When Sr3Pa2PuAs6 (C2/m) is calculated with r2SCAN+rVV10, the closest Pa–As contact distance is 2.88 Å, the closest Pu–As contact distance is 2.97 Å and the closest Sr–As contact distance is 3.10 Å.
We ran r2SCAN+rVV10 on Bi$_3$Ga$_4$As (#215) and found that its closest Ga–As contact distance is 2.52 Å and its closest Ga–Bi contact distance is 2.71 Å.